First-principles data

r2SCAN meta-GGA predicts that a (100)-oriented film of BaZn2Sb2 (barium zinc antimonide) (roughly 13 angstroms thick, using the ordered phase's crystallographic axes, outermost zinc atoms replaced by mercury) has a density of states within about 0.2 eV of the Fermi energy of 0.374 states/eV per atom. PBEsol+SOC gives Na incorporated on the Ba sublattice in Ba3W2O9 (barium tungsten oxide) in R-3c (substituted fraction x = 1/6) a M_tot per cell of 0.999 μB, a max. atomic spin moment m_s of 0.502 μB and a magnitude of the largest atomic orbital magnetic moment of 0.010 μB. HSE06 hybrid DFT gives Y4InSe3 (yttrium indium selenide) in I4/mmm an elastic constant C33 of 169.2 GPa, an elastic constant C44 of 28.39 GPa, a Hill-averaged Poisson ratio of 0.248, a polycrystalline longitudinal sound velocity of 4.692 km/s, a transverse acoustic velocity v_T in polycrystalline form of 2.715 km/s and a θ_D from elastic constants of 305.2 K. MS1 gives Pt incorporated on the Ge sublattice (site 2 of 2) in Pd2Ge (palladium germanide) in P31m (substituted fraction x = 1/9) a density of states within about 0.4 eV of the Fermi energy of 0.377 states/eV per atom. DFT (PBEsol) predicts that a neutral Pt-on-Co antisite in Mn3Fe3CoPt in Pmm2 (32-atom cell) (remark: doubtful) has a density of states within about 0.4 eV of the Fermi energy of 0.965 states/eV per atom, a spin polarization ratio near the Fermi energy of -19.91 %, a M_tot per cell of 5.906 μB and a max. atomic spin moment m_s of 2.586 μB. DFT-LDA predicts that a (10-10)-oriented surface of Fe-Co-Ni compound FeCo3Ni8 in P-31m (7.4 Å thick film) has a density of states within about 0.2 eV of the Fermi energy of 1.346 states/eV per atom, a spin polarization ratio near the Fermi energy of -79.95 % and a max. atomic spin moment m_s of 2.598 μB. SOGGA11 predicts that Si incorporated on the N sublattice (next to 2 Ge and 1 Hf) in HfGeN2O in Cm (substituted fraction x = 1/14) (remark: doubtful) has a calculated largest spacing between adjacent energy levels near the Fermi level of 0.809 eV. HSE06 hybrid DFT gives the (11-20) surface of Pb2SnSeTe2 in P3m1 (4.4 Å film) a surface energy γ of 0.16 J/m^2. MS-PBEl predicts that a (110)-oriented film of Sc-Au compound ScAu (thickness ~14 Å, Mn replacing the outermost Sc atoms) has a density of states within about 0.2 eV of the Fermi energy of 0.518 states/eV per atom, a spin polarization ratio near the Fermi energy of -5.87 % and a max. atomic spin moment m_s of 4.342 μB. r2SCAN meta-GGA predicts that a (100)-oriented surface of BaLaFeO4 (barium lanthanum iron oxide) in I4mm (9.4 Å thick film) has a net magnetic moment μ of 0.69 Bohr magnetons per atom. DFT (PBEsol) predicts that the Ni-Pd-Au-Al compound Ni5Pd3Au6Al2 in C2 has a calculated energy gap of 0.00 eV. r²SCAN+SOC predicts that the Y-Pd-Al compound YPdAl5 in P4/mmm has a density of states within about 0.4 eV of the Fermi energy of 0.282 states/eV per atom.